Computed values

V$_{3}$CP [Cmcm], dilute-limit Nb incorporation | r2SCAN (remark: it replaces V) | ΔH$_{soln}$ (at solute saturation): 0.58 eV | ΔV: 5.4 Å³ per solute atom
Fe2P-type Pd$_{2}$Ge, dilute-limit Cu incorporation | r2SCAN (remark: it replaces Pd) | ΔH$_{soln}$ (at solute saturation): 0.11 eV | ΔV: -2.1 Å³ per solute atom